Simulation summary

We ran DFT-PBEsol on rhombohedral LiMgH3 (lithium magnesium hydride) in #161 and found that its mean atomic volume is 9.2 Å³ per atom.
We ran BEEF-vdW on tetragonal Co-Ga-Al compound Co3Ga2Al in #123 and found that its mean atomic volume is 11.9 Å³ per atom.